| Formula | Symmetry | Method | ΔE_f [eV per atom] |
|---|---|---|---|
| orthorhombic TiSiO4 | Cmmm | DFT (LDA) | -3.2 |